DFT results

Crystal & Space group & System & measured & Theory & Remark & Electron affinity χ [eV] \\
\hline
ordered Cs0.5Rb0.5LaO2 (11-20) & P-6m2, #187 & d_slab = 5.6 Å & - & DFT-r2SCAN & - & 0.75 \\
LaCuS2 (11-20) & P3m1, #156 & d_slab = 12.1 Å & - & HSE12 & - & 2.03 \\
WSSe & Pmma, #51 & nanosheet, number of layers: 1 & - & TASK & - & 3.56 \\
Sr3SeTe2 (100) & Immm, #71 & d_slab = 9.1 Å & - & mTASK & - & 0.66 \\
ordered In0.5Ga0.5P0.5As0.5 (010) & Pmm2, #25 & d_slab = 18.3 Å & - & r2SCAN+rVV10 & - & 4.23 \\
ScCuSSe (100) & C2/m, #12 & d_slab = 12.4 Å & - & HSEsol & - & 3.60 \\
SrAsH (110) & P21/m, #11 & d_slab = 12.6 Å & - & r2SCAN+D3(BJ)+SOC & - & 2.62 \\
ZnAlAsSe (11-20) & R3m, #160 & d_slab = 6.0 Å & - & DFT-r2SCAN & - & 4.39 \\
ZrTeS4 & C2/m, #12 & nanosheet, 2L & - & rVV10 & - & 5.07 \\
NaBa2RuO6 & - & thin (110)-oriented layer, with a thickness of about 12 Å & - & DFT-HSE06 & doubtful & 5.05 \\
Rb2AgTaS4 (010) & Fddd, #70 & d_slab = 6.8 Å & - & HSEsol & - & 2.09 \\
Ga4NP2As (11-20) & P3m1, #156 & d_slab = 3.7 Å & - & DFT-r2SCAN & - & 3.26 \\
Ti2Pt3Se10 & C2/m & sheet, 2 layers & - & HSE12 & - & 4.66 \\
TiS2I2 & - & vanadium dopant on a Ti site in a sheet, substitution level 1/8 & - & DFT-HSE06 & - & 4.63 \\
NaTl2AlF6 (110) & Fm-3m, #225 & d_slab = 11.7 Å & - & DFT-HSE06 & - & 2.31 \\
LiLuSTe (11-20) & P3m1, #156 & d_slab = 6.1 Å & - & DFT-r2SCAN & - & 3.09 \\
Cs4ZnAs2 (11-20) & R-3m, #166 & d_slab = 6.2 Å & - & DFT-r2SCAN & - & 0.85 \\
Rb2PdF3Br (110) & Amm2, #38 & d_slab = 3.6 Å & - & DFT-r2SCAN & doubtful: the cells may differ in a second way, such as a distortion that only some of them made, so their differences needn't come from the stated change & 2.90 \\
Ga6Te4SeS & Cm & sheet, 1 layer & - & HSE12 & doubtful & 3.29 \\
SrPdTe (11-20) & P-6m2, #187 & d_slab = 6.9 Å & - & DFT-PBEsol & - & 3.53 \\
BaBePH (11-20) & P3m1, #156 & d_slab = 9.9 Å & - & DFT-PBEsol & - & 2.47 \\
VNbO4 (110) & C2/m, #12 & d_slab = 7.3 Å & - & DFT-HSE06 & - & 3.51 \\
titanium monosulfide (100) & I41md, #109 & d_slab = 11.2 Å & - & DFT-PBEsol & - & 4.41 \\
tetragonal tungsten(VI) oxide (101) & P4/ncc, #130 & d_slab = 6.6 Å & WO3 (P21/c): electron affinity = 6.4 eV & HSE03 & - & 6.08 \\